- GaTh₂ (I4/mcm, No. 140), neutral thorium vacancy (V_Th), 24-atom cell, Th-rich: PET-MAD-S 1.6 (machine-learned potential) defect formation energy 2.54 eV
- YGdN₂ (P4/mmm, No. 123): DFT-PBEsol a 3.457 Å, unit-cell parameter c 4.891 Å, ρ_calc 7.788 g/cm^3, mean nearest-neighbor separation 2.445 Å, min. internuclear distance 2.445 Å
- ordered Sn₀.₅Ge₀.₅HfO₄ (P2, No. 3): SevenNet-l3i5 (machine-learned potential) bulk modulus B 178 GPa
- InBiSnTe₄ (R3m, No. 160), atomically thin sheet, 2 layers: DFT (LDA) (remark: doubtful) electron affinity χ 4.70 eV
- zinc-blende CdSe (F-43m), (110) surface, 6.6 Å film: revPBE E_vac − E_VBM 5.57 eV [measured: CdSe (wurtzite, P63mc): ionisation energy = 6.62 eV ((110) face, photothreshold)]
- IrTiO₄(010) (Cmmm, No. 65), 6.5 Å film: revPBE workfunction 5.95 eV
- AlGa₅N₅P (R3, No. 146), neutral nitrogen vacancy (V_N) (site 3 of 3), 24-atom cell, from the pure elements: DFT-PBEsol defect formation energy 3.66 eV
- TaNbCN (P3m1), H substituting for N, 25% H: DFT (LDA) density of states N(E) averaged over approximately E_F ± 0.4 eV 0.448 states/eV per atom